Hf2TiSnS8 (C2/m), sheet, 2 layers / r2SCAN+D3(BJ) / orientationally averaged effective hole mass (harmonic average): 0.353 m_e
YSc2In2N5 (yttrium scandium indium nitride) (No. 139) / r2SCAN meta-GGA / orientationally averaged effective hole mass (harmonic average): 0.369 m_e
ZrSe2I2 (No. 12) / rVV10 / orientationally averaged effective hole mass (harmonic average): 1.182 m_e / G_VRH: 10.57 GPa / Hill Young's modulus EH: 27.09 GPa / VRH Poisson's ratio: 0.281
InSbTe3 (No. 62), two-dimensional structure, 1 layer / BEEF-vdW / orientationally averaged effective hole mass (harmonic average): 0.360 m_e
Re2STe3 (P-1), sheet, 2 layers / r2SCAN+D3(BJ) / orientationally averaged effective hole mass (harmonic average): 2.257 m_e
Lu2Si2O7 (No. 14) / GGA-PBEsol (remark: doubtful) / orientationally averaged effective hole mass (harmonic average): 1.811 m_e
orthorhombic perovskite MgTiO3 / rSCAN / orientationally averaged effective hole mass (harmonic average): 0.754 m_e
Cd2Ge2P3As (C2) / GGA-PBEsol / orientationally averaged effective hole mass (harmonic average): 0.104 m_e / G_VRH: 34.78 GPa / Hill Young's modulus EH: 89.53 GPa / maximum phonon frequency at Γ (simulation cell): 369.8 1/cm / VRH Poisson's ratio: 0.287 / longitudinal wave speed cL in a polycrystal: 4.881 km/s
AlGaSeSTe (Cc) / mBJ (remark: doubtful) / orientationally averaged effective hole mass (harmonic average): 1.950 m_e
Cd6Zn6S9TeSe2 (No. 157) / r2SCAN meta-GGA / orientationally averaged effective hole mass (harmonic average): 0.373 m_e / energy of mixing ΔE_mix (reference states: Cd2Zn2S3Se and Cd2Zn2S3Te, both in space group P3m1): -1.403 meV atom⁻¹
CsK3Te2Cl8I4 (P-4m2) / r2SCAN meta-GGA / orientationally averaged effective hole mass (harmonic average): 0.983 m_e / median optical excitation energy: 4.952 eV
CdBe2Se3 (cadmium beryllium selenide) (No. 9) / HSE06 hybrid DFT / orientationally averaged effective hole mass (harmonic average): 0.435 m_e